DFT results

Calculations on monoclinic Rb3O in C2/m, No. 12 with optB86b-vdW yield a V/N of 45.9 A^3/atom. With r2SCAN+rVV10, we obtain for orthorhombic Tl2SiTe3 in Pnma, No. 62 a V/N of 33.1 A^3/atom. Calculations on SrCdZnSb2 in P3m1 with r2SCAN yield a V/N of 29.2 A^3/atom. Calculations on orthorhombic SbAsTe3 in Pnma, No. 62 with r2SCAN+rVV10 yield a V/N of 32.0 A^3/atom. With r2SCAN+U, we obtain for monoclinic Cu2NiSnO4 in P2/m, No. 10 a V/N of 12.2 A^3/atom. Calculations on HfTeS in C2/m with r2SCAN+rVV10 yield a V/N of 26.8 A^3/atom. With LDA, we obtain for cubic LiCd3 in Pm-3m, No. 221 a V/N of 18.3 A^3/atom. With r2SCAN, we obtain for hexagonal ScMn6Si6 in P6/mmm, No. 191 a V/N of 13.0 A^3/atom.